According to r2SCAN meta-GGA, SrIrIn3Ga in Pmma has a states at Fermi level with spin-orbit coupling of 0.20 per eV per atom.